Simulation summary

According to r2SCAN+rVV10, C22H24Er2O16 in P-1 (remark: 4f levels left out) has a calculated least direct gap slope with log volume of 0.06 eV and a hydrostatic bulk modulus of 29.9 GPa.